rhombohedral Na2LiAg3C6 (R32, No. 155) ([11-20] axis strained uniaxially by +1.5%) was studied in PBEsol+D3, where its elastic strain energy equals 0.124 meV atom⁻¹ and its uniaxial stress (+ tensile, − compressive) equals 0.189 GPa. Within PBEsol, tetragonal SrPt2As2 (I4/mmm, No. 139) is found to have an electronic DOS in a window of about ±0.2 eV centered on the Fermi energy of 0.438 states/eV per atom, a polycrystalline shear modulus in the Voigt-Reuss-Hill approximation of 33.19 GPa, a Hill-averaged Young's modulus of 90.54 GPa, a C11 of 168.7 GPa, a C12 of 77.99 GPa and a C13 of 87.14 GPa. Within HSE06, orthorhombic Ti2AuB2 (Cmmm, No. 65) (remark: doubtful: it includes the strain energy of another functional's geometry) is found to have a ΔHf of -0.81 eV atom⁻¹. monoclinic YLuTa2O8 (C2, No. 5) was studied in r2SCAN, where its atomic volume equals 12.0 Å³ per atom. orthorhombic CaRu2P2 (Fmmm, No. 69) was studied in PBEsol (remark: doubtful: it relaxed to a cell whose proportions differ from the given one's by over 8%), where its computed bandgap energy equals 0.00 eV. Within MACE-MPA-0 (machine-learned potential), HfGe2 (Cmcm) (+1% uniaxial strain along [001]) is found to have an elastic strain energy of 0.924 meV atom⁻¹ and a uniaxial stress (+ tensile, − compressive) of 1.669 GPa. Within r2SCAN+SOC, trigonal HfMoSi2C4 (P3m1, No. 156) (-2% biaxial strain parallel to (0001)) is found to have an elastic strain energy of 12.92 meV atom⁻¹ and an average in-plane normal stress (+ tensile, − compressive) of -8.550 GPa. Within TPSS, ZnSe (Fm-3m) is found to have an electronic DOS in a window of about ±0.2 eV centered on the Fermi energy of 0.315 states/eV per atom and a ⟨vF⟩ of 4.473 10⁵ m/s. Within SOGGA11-X, tetragonal Hg2STe (P-4m2, No. 115) is found to have an atomic volume of 31.3 Å³ per atom. Within HSE06, ZrNbB4 (Pmma) (2 + 2 superlattice) (remark: doubtful: it includes the strain energy of another functional's geometry) is found to have a ΔHf of -0.95 eV atom⁻¹. Within LDA, tetragonal RuIrCu (P4/nmm, No. 129) is found to have an atomic volume of 12.7 Å³ per atom. Within HSE06, Pt2Si (I4/mmm) (remark: without LO-TO splitting) is found to have a highest optical phonon frequency at Γ of 334 cm-1. Within rVV10, hexagonal YNi6P4 (P-6m2, No. 187) is found to have a computed bandgap energy of 0.00 eV. Within PBEsol, orthorhombic magnesium orthovanadate (Mg3V2O8) (Cmce, No. 64) (+0.5% biaxial strain parallel to (001)) is found to have an elastic strain energy of 0.363 meV atom⁻¹ and an average in-plane normal stress (+ tensile, − compressive) of 1.054 GPa. rhombohedral Ti2InN (R-3m, No. 166) was studied in AM05, where its atomic volume equals 14.1 Å³ per atom. Within r2SCAN, cubic Ba3GeO5 (P-43m, No. 215) is found to have an electron effective mass of 0.41 mₑ.